Calculated properties

HSE06 hybrid DFT run on TiSi11N16 (space group Pm) finished: magnetic moment = 0.00 μ_B/atom
r2SCAN+rVV10 run on zinc aluminum selenide (space group I4̄) finished: magnetic moment = 0.00 μ_B/atom
r2SCAN meta-GGA run on Nd2Ir2O7 (space group P21) finished: E_f = -2.11 eV atom⁻¹
r2SCAN meta-GGA run on AgCa₃Si₃ (space group C2/m) finished: modulus of rigidity = 43 GPa, E-modulus = 103 GPa
r2SCAN+rVV10 run on AgMgBeAlSe4 (space group I-4) finished: modulus of rigidity = 23 GPa, E-modulus = 62 GPa
r2SCAN meta-GGA run on TaCaN₂ (space group P6₃/mmc) (remark: the magnetic order is undecided) finished: largest atomic magnetic moment = 0.21 μ_B, μ0M = 0.14 T, absolute DOS spin polarization at EF = 33 %, min(E_non-FM) − EFM = 3 meV per magnetic atom
r2SCAN meta-GGA run on PbCs₂S₃ (space group C2/m) finished: ρ_calc = 4.12 g/cm^3, signed distance to the hull of all other phases (positive above) = 45 meV/atom, atomisation energy per atom = 3.11 eV atom⁻¹
DFT (PBEsol) run on RbTlCa6Nb16O32 (space group P1) finished: modulus of rigidity = 60 GPa, E-modulus = 157 GPa
r2SCAN meta-GGA run on ordered InSb₀.₂₅As₀.₂₅P₀.₅ (space group I4̄2m) finished: ε∞ (r2SCAN) = 12.08
r2SCAN meta-GGA run on Fe₁₆Mn₆Ge₇ (space group Fm3̄m) finished: E_f = 0.03 eV atom⁻¹
HSE06 with spin-orbit coupling where it matters, averaged at 300 K, over all directions run on magnesium silicon arsenide (space group Pna2₁), carriers: holes finished: ⟨mh*⟩ (HSE06) = 0.47 m_e
r2SCAN+rVV10 run on SnTi₂Pb₃O₁₂ (010) surface (space group P1̄) finished: semilocal ionisation potential IP = E_vac − EV = 7.60 eV, χ (semilocal DFT) = 6.05 eV